At the r2SCAN shifted to the HSE06 gap+SOC level, Sb3AsTe6 (space group P21/m) shows a refractive index nb at 589 nm of 4.17, an index of refraction at 589 nm along a principal axis tilted 11° from a of 4.91 and a n(589 nm) at 33° from c of 5.15.
At the r2SCAN shifted to the HSE06 gap level, MgO₆TaV (space group P4₂nm) shows a no(589 nm) of 2.75 and a c-axis refractive index at 589 nm of 2.78.
At the r2SCAN shifted to the HSE06 gap level, AgF₆GaPd (space group P4₂nm) shows a no(589 nm) of 1.78 and a c-axis refractive index at 589 nm of 1.83.
According to r2SCAN+rVV10 shifted to the HSE06 gap, Ge₂P₃RbSi (space group Pmc2₁) has a refractive index n along [100] at λ = 589 nm of 3.31, a refractive index nb at 589 nm of 2.91 and a c-axis refractive index at 589 nm of 3.24.
At the r2SCAN+rVV10 shifted to the HSE06 gap level, C₁₆H₂₈N₁₀NiO₁₀ (space group P-1) shows an index of refraction at 589 nm along a principal axis tilted 20° from a of 1.58, an index of refraction at 45° to the b-axis for a wavelength of 589 nm of 1.69 and a refractive index n for 589 nm light polarised in a different direction, also at 45° to [010] of 1.73.
At the r2SCAN shifted to the HSE06 gap level, AgNp₂O₉Rb₃ (space group P-3m1) shows a no(589 nm) of 2.37 and a c-axis refractive index at 589 nm of 2.45.
According to r2SCAN shifted to the HSE06 gap, Ca2H3Cl (space group P-3m1) has a no(589 nm) of 2.20 and a c-axis refractive index at 589 nm of 2.02.
At the r2SCAN+rVV10 shifted to the HSE06 gap level, C₇H₁₃CoN₆ (space group P2₁/m) shows a refractive index nb at 589 nm of 1.63, a n(589 nm) at 53° from c of 1.65 and an index of refraction at 589 nm along a principal axis tilted 27° from a of 1.67.